Simulation summary

crystal	symmetry	method	remark	ΔE_mix vs. R-3m MgSi2 and R-3m AlSi2 [meV per atom]
Mg3AlSi8	R-3m	DFT-PBEsol	doubtful: the cell and its end members may not have kept one structure	6.525